Computed values

formula & system & theory & remark & result \\
\hline
amorphous InGaZnO$_4$ & Ga atom (bonded to 5 O at 1.86 to 1.96 Å), defect-free, melt-quenched sample 6 & LAK on r2SCAN geometries & such values missed their lab check; a learned potential made the glass & ⁷¹Ga C_Q 11.2 MHz \\
atomic F adsorbed on graphite(0001) & coverage of 0.77 nm⁻² & r2SCAN+rVV10 & - & shortest interfacial F-C bond, adsorbate F to substrate C 1.52 Å \\